Computed values

Cu1 Pt5 Zn2 (I4/mmm, #139) by PBEsol (remark: without LO-TO splitting) -> highest zone-center phonon 226 cm⁻¹